Calculated properties

| formula | symmetry | system | functional | remark | substitution energy [eV] |
|---|---|---|---|---|---|
| MgZr₃C₂ | P6₃/mmc, no. 194 | B at the C position, 1 in 12 | GGA-PBEsol | - | 1.08 |
| antiferroelectric NaCN | Pmmn, no. 59 | O at the N position, 1 in 16 | SevenNet-0 (machine-learned potential) | - | -0.60 |
| NbTi₂Si₂C₅ | P3m1, no. 156 | Ga at the Si position (site 1 of 2), 1 in 8 | WC | doubtful: it includes the strain energy of another functional's geometry | 1.01 |
| MgAl₂Se₄ | - | Cd at the Al position in a sheet, 1 in 8 | LDA | doubtful: it includes the strain energy of another functional's geometry | 1.53 |
| Mg₃V₂O₈ | Cmce, no. 64 | Co at the vanadium position, 1 in 4 | r²SCAN | - | 8.06 |
| AgHg₂InTe₄ | I4̄2m, no. 121 | Sb at the Te position, 1 in 16 | GAM | doubtful: it includes the strain energy of another functional's geometry | 1.06 |
| Y₂CoS₂Te₂O₁₄ | P1̄, no. 2 | La at the Y position, 1 in 4 | HSE06 | doubtful: it includes the strain energy of another functional's geometry | 0.03 |
| InGa5AlAs7 | Cm | S substituting for As (site 7 of 7), 1 in 21 | r²SCAN | doubtful | 0.60 |
| wurtzite-stannite Ag₂HgSnSe₄ | - | In at the Ag position, 1 in 8 | GGA-PBEsol | doubtful | 0.07 |
| SnTeS₄ | - | Bi at the Sn position in a sheet, 1 in 12 | HSE06 | doubtful: it includes the strain energy of another functional's geometry | 1.18 |
| CaZn₂P₂ | P3̄m1, no. 164 | Te at the P position, 1 in 12 | LDA | doubtful: it includes the strain energy of another functional's geometry | 1.04 |
| Cd5S3Te2 | Cm | Sb substituting for Te, 1 in 6 | vdW-DF2 | doubtful: it includes the strain energy of another functional's geometry | 1.37 |
| MgZn4S4Se | Imm2 | Ga substituting for Mg, 1 in 5 | vdW-DF2 | doubtful: it includes the strain energy of another functional's geometry | 3.07 |
| YPt2Ni3 | P6/mmm | Lu substituting for Y, 1 in 6 | r²SCAN | doubtful | 0.10 |
| CdI2-type HfTe₂ | - | Ni at the Hf position, 1 in 9 | rVV10 | - | 2.80 |
| 2H-Ag | - | substitutional Ta atom, 1 in 36 | MS0 | doubtful: it includes the strain energy of another functional's geometry | 1.92 |
| BaInBi₄ | F4̄3m, no. 216 | Mg at the In position, 1 in 4 | BEEF-vdW | doubtful: it includes the strain energy of another functional's geometry | 0.56 |
| Ta₃B₄ | Immm, no. 71 | Re at the Ta position (7-fold site), 1 in 15 | SCAN+rVV10 | doubtful: it includes the strain energy of another functional's geometry | 1.58 |
| NbAu₂ | P6/mmm, no. 191 | Co at the Au position, 1 in 18 | SevenNet-l3i5 (machine-learned potential) | - | -0.01 |
| Sn2GeSi | I212121 | Bi substituting for Sn (next to 2 Ge and 2 Sn), 1 in 16 | HSE06 | doubtful: it includes the strain energy of another functional's geometry | 0.78 |
| LaRhSb2 | C2/m | Pd substituting for Rh, 1 in 8 | SCAN+rVV10 | doubtful: it includes the strain energy of another functional's geometry | -0.17 |
| zinc-blende CdS | - | Ca at the Cd position, 1 in 16 | SevenNet-0 (machine-learned potential) | - | -2.48 |
| Ti₃Pt | Pm3̄n, no. 223 | Mg at the Pt position, 1 in 8 | GGA-PBEsol | - | 3.59 |
| CoAl₄ | I4/mmm, no. 139 | Si at the Al position (12-fold site), 1 in 36 | PET-OMat-S (machine-learned potential) | - | 0.34 |